Calculated properties

r²SCAN run on orthorhombic Y₆Fe in Pnma finished: enthalpy of formation = 0.1 eV per atom
r²SCAN run on tetragonal La₃Ag₂Ga in P4/mmm finished: ε″ (interband, 0.5 eV) = 49, ε″ (interband, 0.75 eV) = 46, ε″ (interband, 1 eV) = 35, ε″ (interband, 1.25 eV) = 35, ε″ (interband, 1.5 eV) = 25, ε″ (interband, 2 eV) = 15
r²SCAN+rVV10 run on tetragonal Ra₂TeF₂ in I4/mmm finished: shortest Ra–F bond length = 2.72 Å, shortest Ra–Te bond length = 3.76 Å
r²SCAN+SOC run on triclinic C₂H₈N₈O₆ in P1̄ finished: SOC-corrected r2SCAN band gap = 1.91 eV
r²SCAN+rVV10 run on monoclinic AgOsCl₅ in C2/c finished: volume = 23 Å^3/atom
r²SCAN run on triclinic Cu₅Au₄Al in P1̄ finished: ħω_p (intraband, unscreened) = 7.42 eV, minimum unscreened ħω_p over polarizations = 6.96 eV, LSPR quality factor −ε′/ε″ (λ = 633 nm) = 2.0, absorptance averaged over the solar spectrum in the opaque limit = 21 %, VLT (10 nm film) = 44 %, hyperbolic bandwidth = 0.00 eV
r²SCAN run on tetragonal CaNiCuAs₂ in I4̄m2 finished: ε″ (interband, 3 eV) = 8.0, ε″ (interband, 5 eV) = 7.1
r²SCAN run on TlCu6O8Br in Fm-3m finished: ε1 at 633 nm = 5.7, imaginary part of the dielectric function at 633 nm = 6.1
r²SCAN+U shifted to the HSE06 gap run on triclinic Ac₂FePuO₈ in P1̄ finished: index of refraction at 589 nm along a principal axis tilted 40° from a = 2.15, n (λ = 589 nm, E at 42° to c) = 2.47, index of refraction at 589 nm along a principal axis tilted 52° from a = 2.51
r²SCAN run on orthorhombic Sr₃Pt₂Ga₉ in Immm finished: Sr 4d partial density of states at the Fermi level per eV per Sr atom = 0.39, Pt 5d partial density of states at the Fermi level per eV per Pt atom = 0.22, Ga 4s partial density of states at the Fermi level per eV per Ga atom = 0.047, Ga 4p partial density of states at the Fermi level per eV per Ga atom = 0.27
r²SCAN+rVV10 shifted to the HSE06 gap run on orthorhombic K₃MoO(SH)S₃ in Pmn2₁ finished: optical absorption edge at 1 μm⁻¹ (direct transitions only) = 2.94 eV, computed onset–gap separation (E_onset − E_gap) = 0.15 eV, optical absorption edge at 10 μm⁻¹ (direct transitions only) = 3.16 eV, α_direct at λ = 589 nm = 0.00 per μm, ideal PCE at 0.5 μm absorber thickness (direct transitions only) = 5.5 %
r²SCAN run on MgAg2Zn4 in Cm finished: volume = 16 Å^3/atom